| compound | symmetry | case | method | result |
|---|---|---|---|---|
| Tl2GeSe3 | #2 | temperature: 300 | Boltzmann equation in PET-MAD, on a structure that the potential relaxed and DFT didn't | average fractional linewidth Γ/ω at T = 300 K from the phonon BTE with an ML potential 11.75 % |
| magnesium nickel oxide Mg3NiO4 | #221 | temperature: 300 | Boltzmann equation in PET-OMat, on a structure that the potential relaxed and DFT didn't | average fractional linewidth Γ/ω at T = 300 K from the phonon BTE with an ML potential 1.21 %; coherence fraction κ_C/κ_L at 300 K (MLIP, BTE) 2.28 %; relative contribution of four-phonon processes to the scattering of heat-carrying modes at 300 K, from the Boltzmann transport equation with a machine-learned potential 8.0 %; MLIP-BTE mean free path Λ_50 at 50% thermal conductivity accumulation at 300 K 88.0 nm |
| MgNiSi2O6 | #15 | temperature: 300 | Boltzmann equation in PET-OMat, on a structure that the potential relaxed and DFT didn't | average fractional linewidth Γ/ω at T = 300 K from the phonon BTE with an ML potential 1.30 %; coherence fraction κ_C/κ_L at 300 K (MLIP, BTE) 5.00 %; relative contribution of four-phonon processes to the scattering of heat-carrying modes at 300 K, from the Boltzmann transport equation with a machine-learned potential 5.0 %; MLIP-BTE mean free path Λ_50 at 50% thermal conductivity accumulation at 300 K 38.6 nm |
| Y2BeO4 | Pnma | temperature: 300 | Boltzmann equation in PET-MAD, on a structure that the potential relaxed and DFT didn't | average fractional linewidth Γ/ω at T = 300 K from the phonon BTE with an ML potential 11.22 % |
| epsilon-FeSi | P213 | temperature: 300 | Boltzmann equation in PET-OMat, on a structure that the potential relaxed and DFT didn't | average fractional linewidth Γ/ω at T = 300 K from the phonon BTE with an ML potential 0.61 %; coherence fraction κ_C/κ_L at 300 K (MLIP, BTE) 0.89 %; relative contribution of four-phonon processes to the scattering of heat-carrying modes at 300 K, from the Boltzmann transport equation with a machine-learned potential 3.6 %; MLIP-BTE mean free path Λ_50 at 50% thermal conductivity accumulation at 300 K 33.4 nm |
| thallium indium sulfide TlIn5S6 | #11 | temperature: 300 | Boltzmann equation in PET-MAD, on a structure that the potential relaxed and DFT didn't | average fractional linewidth Γ/ω at T = 300 K from the phonon BTE with an ML potential 12.40 % |
| cesium chlorostannate | #225 | temperature: 300 | Boltzmann equation in PET-MAD, on a structure that the potential relaxed and DFT didn't | average fractional linewidth Γ/ω at T = 300 K from the phonon BTE with an ML potential 8.32 % |
| Ca2BN | #12 | temperature: 300 | Boltzmann equation in PET-MAD, on a structure that the potential relaxed and DFT didn't | average fractional linewidth Γ/ω at T = 300 K from the phonon BTE with an ML potential 1.51 %; coherence fraction κ_C/κ_L at 300 K (MLIP, BTE) 1.88 %; relative contribution of four-phonon processes to the scattering of heat-carrying modes at 300 K, from the Boltzmann transport equation with a machine-learned potential 7.9 %; MLIP-BTE mean free path Λ_50 at 50% thermal conductivity accumulation at 300 K 30.1 nm |
| defect chalcopyrite cobalt thiogallate | - | temperature: 300, grain: 50 | Boltzmann equation in PET-OMat, on a structure that the potential relaxed and DFT didn't | average fractional linewidth Γ/ω at T = 300 K from the phonon BTE with an ML potential 0.80 %; coherence fraction κ_C/κ_L at 300 K (MLIP, BTE) 0.56 %; relative contribution of four-phonon processes to the scattering of heat-carrying modes at 300 K, from the Boltzmann transport equation with a machine-learned potential 6.5 %; MLIP-BTE mean free path Λ_50 at 50% thermal conductivity accumulation at 300 K 132.1 nm |
| α-MnMoO4 | C2/m | temperature: 300 | Boltzmann equation in PET-OMat, on a structure that the potential relaxed and DFT didn't | average fractional linewidth Γ/ω at T = 300 K from the phonon BTE with an ML potential 7.61 %; coherence fraction κ_C/κ_L at 300 K (MLIP, BTE) 34.47 %; relative contribution of four-phonon processes to the scattering of heat-carrying modes at 300 K, from the Boltzmann transport equation with a machine-learned potential 23.4 %; MLIP-BTE mean free path Λ_50 at 50% thermal conductivity accumulation at 300 K 12.5 nm |
| FeOBr | Pmmn | temperature: 300, grain: 20 | Boltzmann equation in PET-OMat, on a structure that the potential relaxed and DFT didn't | average fractional linewidth Γ/ω at T = 300 K from the phonon BTE with an ML potential 3.06 %; coherence fraction κ_C/κ_L at 300 K (MLIP, BTE) 1.28 %; relative contribution of four-phonon processes to the scattering of heat-carrying modes at 300 K, from the Boltzmann transport equation with a machine-learned potential 10.1 %; MLIP-BTE mean free path Λ_50 at 50% thermal conductivity accumulation at 300 K 60.4 nm |
| Ba2SrY2Cu2PtO10 | C2/m | temperature: 300 | Boltzmann equation in PET-OMat, on a structure that the potential relaxed and DFT didn't | average fractional linewidth Γ/ω at T = 300 K from the phonon BTE with an ML potential 2.71 %; coherence fraction κ_C/κ_L at 300 K (MLIP, BTE) 14.45 %; relative contribution of four-phonon processes to the scattering of heat-carrying modes at 300 K, from the Boltzmann transport equation with a machine-learned potential 5.7 %; MLIP-BTE mean free path Λ_50 at 50% thermal conductivity accumulation at 300 K 10.0 nm |
| barium vanadium oxide BaV3O8 | #11 | temperature: 300 | Boltzmann equation in PET-OMat, on a structure that the potential relaxed and DFT didn't | average fractional linewidth Γ/ω at T = 300 K from the phonon BTE with an ML potential 8.83 % |
| gadolinium bismuth telluride GdBiTe3 | #160 | temperature: 300 | Boltzmann equation in PET-OMat, on a structure that the potential relaxed and DFT didn't | average fractional linewidth Γ/ω at T = 300 K from the phonon BTE with an ML potential 1.97 %; coherence fraction κ_C/κ_L at 300 K (MLIP, BTE) 2.89 %; relative contribution of four-phonon processes to the scattering of heat-carrying modes at 300 K, from the Boltzmann transport equation with a machine-learned potential 9.7 %; MLIP-BTE mean free path Λ_50 at 50% thermal conductivity accumulation at 300 K 32.5 nm |
| Cu2NiTeO6 | #24 | temperature: 300, grain: 20 | Boltzmann equation in PET-OMat, on a structure that the potential relaxed and DFT didn't | average fractional linewidth Γ/ω at T = 300 K from the phonon BTE with an ML potential 7.04 %; coherence fraction κ_C/κ_L at 300 K (MLIP, BTE) 47.21 %; relative contribution of four-phonon processes to the scattering of heat-carrying modes at 300 K, from the Boltzmann transport equation with a machine-learned potential 13.4 %; MLIP-BTE mean free path Λ_50 at 50% thermal conductivity accumulation at 300 K 22.0 nm |
| Sn5Te6 | R-3m | temperature: 300 | Boltzmann equation in PET-MAD, on a structure that the potential relaxed and DFT didn't | average fractional linewidth Γ/ω at T = 300 K from the phonon BTE with an ML potential 2.07 %; coherence fraction κ_C/κ_L at 300 K (MLIP, BTE) 12.51 %; relative contribution of four-phonon processes to the scattering of heat-carrying modes at 300 K, from the Boltzmann transport equation with a machine-learned potential 11.5 %; MLIP-BTE mean free path Λ_50 at 50% thermal conductivity accumulation at 300 K 13.6 nm |
| V2O3 | C2/c | temperature: 300 | Boltzmann equation in PET-OMat, on a structure that the potential relaxed and DFT didn't | average fractional linewidth Γ/ω at T = 300 K from the phonon BTE with an ML potential 1.36 %; coherence fraction κ_C/κ_L at 300 K (MLIP, BTE) 3.04 %; relative contribution of four-phonon processes to the scattering of heat-carrying modes at 300 K, from the Boltzmann transport equation with a machine-learned potential 4.1 %; MLIP-BTE mean free path Λ_50 at 50% thermal conductivity accumulation at 300 K 22.4 nm |
| In-Al-Bi compound In2AlBi3 | #119 | temperature: 300 | Boltzmann equation in PET-MAD, on a structure that the potential relaxed and DFT didn't | average fractional linewidth Γ/ω at T = 300 K from the phonon BTE with an ML potential 0.70 %; coherence fraction κ_C/κ_L at 300 K (MLIP, BTE) 0.38 %; relative contribution of four-phonon processes to the scattering of heat-carrying modes at 300 K, from the Boltzmann transport equation with a machine-learned potential 33.9 %; MLIP-BTE mean free path Λ_50 at 50% thermal conductivity accumulation at 300 K 457.4 nm |
| Cu2CoSiO5 | #12 | temperature: 300 | Boltzmann equation in PET-OMat, on a structure that the potential relaxed and DFT didn't | average fractional linewidth Γ/ω at T = 300 K from the phonon BTE with an ML potential 4.66 %; coherence fraction κ_C/κ_L at 300 K (MLIP, BTE) 18.17 %; relative contribution of four-phonon processes to the scattering of heat-carrying modes at 300 K, from the Boltzmann transport equation with a machine-learned potential 15.0 %; MLIP-BTE mean free path Λ_50 at 50% thermal conductivity accumulation at 300 K 23.7 nm |
| PmCuOSe | #129 | temperature: 300 | Boltzmann equation in PET-OMat, on a structure that the potential relaxed and DFT didn't | average fractional linewidth Γ/ω at T = 300 K from the phonon BTE with an ML potential 19.74 % |
| manganese tantalum oxide MnTaO4 | #2 | temperature: 300, grain: 20 | Boltzmann equation in PET-OMat, on a structure that the potential relaxed and DFT didn't | average fractional linewidth Γ/ω at T = 300 K from the phonon BTE with an ML potential 1.72 %; coherence fraction κ_C/κ_L at 300 K (MLIP, BTE) 4.73 %; relative contribution of four-phonon processes to the scattering of heat-carrying modes at 300 K, from the Boltzmann transport equation with a machine-learned potential 3.6 %; MLIP-BTE mean free path Λ_50 at 50% thermal conductivity accumulation at 300 K 35.2 nm |
| Hg3Te2Se | #44 | temperature: 300 | Boltzmann equation in PET-MAD, on a structure that the potential relaxed and DFT didn't | average fractional linewidth Γ/ω at T = 300 K from the phonon BTE with an ML potential 7.57 %; coherence fraction κ_C/κ_L at 300 K (MLIP, BTE) 10.18 %; relative contribution of four-phonon processes to the scattering of heat-carrying modes at 300 K, from the Boltzmann transport equation with a machine-learned potential 55.5 %; MLIP-BTE mean free path Λ_50 at 50% thermal conductivity accumulation at 300 K 42.3 nm |
| copper nickel vanadium oxide CuNiV4O12 | #5 | temperature: 300 | Boltzmann equation in PET-OMat, on a structure that the potential relaxed and DFT didn't | average fractional linewidth Γ/ω at T = 300 K from the phonon BTE with an ML potential 4.75 %; coherence fraction κ_C/κ_L at 300 K (MLIP, BTE) 24.03 %; relative contribution of four-phonon processes to the scattering of heat-carrying modes at 300 K, from the Boltzmann transport equation with a machine-learned potential 16.2 %; MLIP-BTE mean free path Λ_50 at 50% thermal conductivity accumulation at 300 K 11.2 nm |
| CrSb2S4Br | #12 | temperature: 300 | Boltzmann equation in PET-OMat, on a structure that the potential relaxed and DFT didn't | average fractional linewidth Γ/ω at T = 300 K from the phonon BTE with an ML potential 3.11 %; coherence fraction κ_C/κ_L at 300 K (MLIP, BTE) 9.47 %; relative contribution of four-phonon processes to the scattering of heat-carrying modes at 300 K, from the Boltzmann transport equation with a machine-learned potential 18.0 %; MLIP-BTE mean free path Λ_50 at 50% thermal conductivity accumulation at 300 K 5.7 nm |